Computed values

the reaction RhCl3* → RhCl2* + Cl* on Rh(211) by r²SCAN+rVV10//rev-vdW-DF2 (remark: this method puts whole depositions too far uphill; the slab's lower magnetic state isn't used) -> reaction energy (each species adsorbed separately) -0.48 eV